r²SCAN ΔSCF on r²SCAN+rVV10 geometries gives an O atom (in C4H10GaO3; bonded to 2 O; accepting an H bond from O) of the adsorbed product of the step O-GaEt2* + O3 → O-GaEt(CH2CH2-OOOH)* (earlier: GaEt3 binds at O-H and loses Et as C2H6) on (010)-oriented β-Ga2O3 with a hydroxylated surface (terminal OH: 5.8 × 10¹⁴ cm⁻², bridging OH: 5.8 × 10¹⁴ cm⁻²) (adsorption density 0.73 nm⁻²) (remark: its lab check passed, but had no case like this; the product may have lower forms; less sure, as electrons probably drifted into a level that the hole pulls down) a core-level O 1s binding energy (from the vacuum level of the adsorbate-free surface, calibrated to one measured line) of 540.01 eV, a core-level O 1s binding-energy shift (relative to the substrate's own line) of 4.27 eV and a final-state (screening) part of the O 1s shift (relative to the substrate's own line) of 0.59 eV.
PBEsol ΔSCF on r²SCAN+rVV10 geometries predicts that a Br atom (bonded to Hf, and to Ti of the surface; one of 4 alike) of intact adsorbed HfBr4 on surface-hydroxylated anatase TiO2(001) (4.7 OH_t/nm²) (adsorption density 0.78 nm⁻²) (remark: its lab check passed, but had no case like this; the real surface's full reconstruction is left out) has a core-level Br 3d5/2 binding energy (from the vacuum level of the adsorbate-free surface, calibrated to one measured line) of 74.14 eV.
r²SCAN+rVV10 gives the reaction Al(CF3COO)* + 2 F* → Al vacancy + AlF2(CF3COO)(g) at a top Al atom (originally bonded to 3 F and 3 O) on fluorinated α-Al2O3(0001) with 10.2 F/nm² (rebuilt surface, 1.37 nm² simulation cell) (remark: not checked against measurements; the surface has many rebuilt forms, and lower ones may exist) a desorption energy of the etch product of 5.55 eV.
HSE06 (relaxed in HSE06) predicts that H at an interstitial site in amorphous In-Al oxide (In:Al = 2:1 at. ratio) (averaged over sites, Fermi level at EC, chemical potential from ½H2) (remark: a learned potential made the glass; not checked against measurements) has a formation energy (charge +1) of -0.56 eV and a formation energy (charge -1, counting only the hydride at -1) of 0.93 eV.